Computed values

- PbCu2O2 (space group C2/c): r2SCAN+U ρ_calc 8.06 g cm⁻³, E_compound − E_competing phases 1 meV per atom
- Rb2UWSb2O12 (space group C2/m): r2SCAN meta-GGA V/N 16.1 Å3/atom
- KTe2 (space group C2/c): r2SCAN meta-GGA formation energy per atom -0.70 eV per atom
- Hf2Co3Ni (space group R-3m): r2SCAN meta-GGA formation energy per atom -0.32 eV per atom
- LiInSn2(111) surface (space group P4/mmm): r2SCAN meta-GGA workfunction 3.95 eV
- Sr2PbZrO6 (space group P21/c): r2SCAN meta-GGA formation energy per atom -2.77 eV per atom
- MnHg2In4Pb2 (space group P2/m): r2SCAN meta-GGA ρ_calc 9.28 g cm⁻³, E_compound − E_competing phases 30 meV per atom, E_coh 2.15 eV per atom, electronic density of states at the Fermi level N(EF) 0.38 per eV per atom
- ZnAlBiTe (space group P3m1): r2SCAN+rVV10 V/N 30.0 Å3/atom
- Zr2Nb3Co4CuSn5 (space group I-4m2): r2SCAN meta-GGA ρ_calc 8.26 g cm⁻³, E_coh 5.03 eV per atom
- BiTh3Te2 (space group P4/mmm), spin-orbit: if heavy: Ziman's formula (on r2SCAN's electron-phonon coupling, with PBEsol's spin-orbit correction) temperature coefficient of the phonon-limited resistivity at 300 K (r2SCAN, with any spin-orbit correction) 0.343 % per K
- Mg3VS4 (space group P-6m2): r2SCAN+rVV10 modulus of rigidity 59 GPa, Young's modulus 143 GPa
- B2 HfCo: DFT (PBEsol) (remark: the magnetic order is undecided) magnetic moment per atom 0.27 Bohr magnetons per atom
- HgZnAsBr (space group Pna2_1): r2SCAN+rVV10 formation energy per atom -0.38 eV per atom
- YI3 (space group R-3c): r2SCAN with the gap of HSE06, with independent particles highest principal refractive index n_max (450 nm) 2.37
- Ca3OsN3(001) surface (space group Cmcm): r2SCAN meta-GGA workfunction 2.78 eV
- KZr2Ni2Bi2Sb (space group P3m1): r2SCAN meta-GGA formation energy per atom -0.59 eV per atom
- platinum digermanide (space group Pnnm): r2SCAN meta-GGA incompressibility 126 GPa
- YTa3O6 (space group P6_322): HSE06 hybrid DFT theoretical band gap Eg 2.33 eV
- Cu4CdZnO8 (space group I-4): HSEsol theoretical smallest valence-to-conduction band separation at the same k-point 1.86 eV, ρ_calc 6.76 g cm⁻³, E_compound − E_competing phases 139 meV per atom
- CuCdAuSiTe4 (space group I-4), temperature: 600, bands: hse06, carriers: electrons, doping: 19: phonons at Γ and the response to a field (r2SCAN+rVV10) total (electronic + ionic) dielectric constant passed to AMSET 15.0, effective polar phonon energy 13 meV
- NaBaHgBi (space group F-43m), temperature: 300, bands: hse06, carriers: holes, doping: 19: AMSET without the carriers' screening of phonons (r2SCAN's bands fitted to HSE06's, with spin-orbit coupling) intrinsic hole–polar-phonon scattering rate at 300 K 42.1 per ps, S (AMSET, p = 10¹⁹ cm⁻³, T = 300 K) 364 uV/K
- W2Si3As3S4 (space group P-6), temperature: 300: Boltzmann equation in r2SCAN+D4 mean phonon Γ/ω (r2SCAN+vdW, 300 K) 0.2 %, off-diagonal fraction κOD/κL at 300 K (BTE, r2SCAN) 0.68 %
- Zn3BeS4 (space group R3m): HSE06 hybrid DFT theoretical band gap Eg 3.83 eV
- Mg3InAsSe3 (space group R3m), (11-23) surface: r2SCAN meta-GGA surface energy per unit area 0.69 J/m²